Simulation summary

KNbTe2 (P63/mmc)
functional: DFT (r2SCAN)
shear modulus: 28 GPa
Young's modulus: 70 GPa

TlSb<sub>2</sub>O<sub>6</sub> (P-31m)
functional: DFT (LDA)
shear modulus: 43 GPa
Young's modulus: 114 GPa

chromium titanium tantalum oxide (CrTiTaO<sub>6</sub>) (P4<sub>2</sub>nm)
functional: r2SCAN+U
shear modulus: 114 GPa
Young's modulus: 295 GPa

half-Heusler ZrFeTe
functional: DFT (PBEsol)
shear modulus: 82 GPa
Young's modulus: 209 GPa